DFT results

Formula  Symmetry  Case  Method  Result
GaBP2  P-4m2  on the lattice of GaBAs2  optB88-vdW  Hill shear modulus 59.88 GPa; Young's modulus E in the Hill approximation 128.6 GPa; C11 131.6 GPa; C12 1.84 GPa; C13 13.48 GPa
As2 Ga3 Sb1  P-3m1  -  PBEsol  mean density of states in a window of roughly ±0.2 eV centred on EF 0.419 states/eV per atom
C16H28CuN2O2  C2/c  biaxially strained by -0.75% in the (100) plane  r2SCAN+D4  magnetic moment per atom 0.02 μB/atom
Al2 Mg3 O8 Si1  Cm  biaxially strained by +0.5% in the (010) plane  PBEsol  hole conductivity effective mass (directional harmonic mean) 3.693 mₑ; strain-induced change in total energy 0.335 meV per atom; average in-plane stress (σxx + σyy)/2 (tensile > 0) 1.349 GPa